Computed values

HSE06 predicts that Al_Si-B_Si in 3C-carborundum (#216) (3C polytype, charge -1, spin 1/2, about Cs symmetry, nucleus: C with 1 B at 1.86 Å and 3 Si at 1.88 to 1.89 Å, 2.74 Å from the atom with the most spin) has a principal ¹³C hyperfine value (smallest in size) of 41.3 MHz, a principal ¹³C hyperfine value (middle in size) of 41.4 MHz, a principal ¹³C hyperfine value (largest in size) of 86.7 MHz and a core-polarization part of the isotropic ¹³C hyperfine coupling of -16.4 MHz.